DFT results

## dissociative ionization of gas-phase NiBr2 by electron impact to give NiBr⁺ + Br + 2e⁻
ωB97M-V//ωB97X-D3(BJ) results
remark: not checked against measurements; a ground state's spin is unsure
minimum energy thermochemically required for the reaction at 0 K: 12.02 eV

## thermal ALD of Ru on Ru(10-15) from Ru(EtCp)2, then NH3, doses: 10 Pa for 2 s then 100 Pa for 10 s, with 5 s purges
a mean-field microkinetic model on r2SCAN+rVV10//rev-vdW-DF2 (worse than guessing on published processes) results
remark: this model missed its lab check; every site acts as a step edge in the model; the precursor already loosens a ligand as it lands; the model has no sink for the precursor's carbon, so any that stays limits growth; no growth of Ru; that may be false, as this functional puts deposition too far uphill
net growth per cycle (GPC) of Ru at 100 °C: 0.00 atoms/nm²

## the reaction Ta(CH3)* → Ta* + CH3* on N-terminated ε-TaN(10-11)
rev-vdW-DF2 results
remark: this method puts whole depositions too far uphill
reaction energy relative to isolated adsorbed species, without coadsorbate interactions: 0.44 eV

## Rh (Fm-3m), random distribution of interstitial oxygen, 12.0 defects per 100 lattice sites
DFT (PBEsol) results
shortest O–O distance: 2.50 Å
shortest O–Rh distance: 1.88 Å
shortest Rh–Rh distance: 2.41 Å

## bare Cu(111), bis(cyclopentadienyl)ruthenium adsorbed on a full inhibitor layer of butylphosphonic acid (bound by BuPO3H2 → PC4H10O3* + ½ H2; 5.4 per nm²), 1.48 nm² cell, gas at 10 Pa
transition-state theory on r2SCAN+rVV10 results
remark: not checked against measurements; with estimated vibrations
common logarithm of the fraction of sites occupied by the intact molecule at equilibrium at 250 °C, disregarding reactions: -8.9

## Si-I, Sb–vacancy pair (SbSi–VSi), charge -2, spin 1/2, about D3d symmetry, nucleus: Sb with 6 Si at 2.82 to 2.83 Å, part of the defect, 2.82 Å from the atom with the most spin
HSE06 hybrid DFT results
remark: probably depends on the cell's size; sensitive to the k-mesh
¹²¹Sb nuclear quadrupole coupling constant: -150 MHz
asymmetry parameter of the electric-field-gradient (EFG) tensor: 0.00
spin density integrated over the atom's Voronoi cell: 0.071 electrons
s-projected spin magnetization within the atom's PAW sphere: 0.118 electrons
p contribution to the site's PAW-sphere spin magnetisation: -0.017 electrons

## interstitially C-doped (011) twin boundary in MnP-type NiSi, 1.51 solutes per nm² of boundary
RPBE results
remark: not checked against measurements
segregation energy at the most favorable site relative to the corresponding bulk NiSi site, negative if segregating: -0.59 eV

## monoclinic ZrO2 (P21/c), C in an interstitial position (C_i), charge -1, spin 1/2, about C1 symmetry, nucleus: C with 1 O at 1.40 Å and 3 Zr at 2.19 to 2.47 Å, part of the defect and with the most spin
HSE06 hybrid DFT results
remark: this charge is never the stable one
A(¹³C) principal value (smallest in magnitude): -15.3 MHz
middle principal component of the carbon-13 HFC tensor (ordered by magnitude): -22.3 MHz
¹³C hyperfine principal value Azz (largest in magnitude): 141 MHz
core-polarization contribution to the ¹³C isotropic hyperfine coupling constant: -60.5 MHz